Formula  Case  Method  Remark  Saddle-point energy with respect to the gaseous reactant [eV]
CH3CH(CH3)OH(ads) → CH3C(CH3)OH(ads) + H(ads) on Ru(0001) at a CO precoverage of 9.8 nm⁻²  1.02 nm² cell  rev-vdW-DF2  this method missed its lab check on clean surfaces' barriers; the barrier may be too high, as the path starts above the reactants' lowest state; the barrier may be too low, as DFT didn't follow the whole path; any barrier to entering the layer is left out  0.07